Crystal; Case; Theory; Remark; Result
3-atom Ag nanocluster on the (101) face of α-cristobalite SiO2 carrying 2.4 Me3SiO groups/nm² and 2.4 OH groups/nm²; lowest flat-lying form; r²SCAN+rVV10; "may include a change of the surface itself; an atom lies within the surface; the flat form isn't level"; "shortest Ag-Ag distance in the cluster 2.56 Å; shortest adsorbate–H(surface) distance 2.16 Å; Bader charge transfer from the cluster to the support (positive when the cluster loses electrons) 0.09 e; μ_spin(cluster), Hirshfeld 0.7 Bohr magnetons; adhesion energy relative to the free cluster frozen in its supported geometry (positive = bound) 1.25 eV"
Ag_4/(2×1)-O/W(110) (θ_O = 0.5 ML, O at 3-fold hollow sites); lowest heaped or upright form; r²SCAN+rVV10; -; "shortest Ag-Ag distance in the cluster 2.65 Å; shortest adsorbate–W(surface) distance 2.80 Å; Bader charge transfer from the cluster to the support (positive when the cluster loses electrons) -0.16 e; μ_spin(cluster), Hirshfeld 0.0 Bohr magnetons; adhesion energy relative to the free cluster frozen in its supported geometry (positive = bound) 5.53 eV"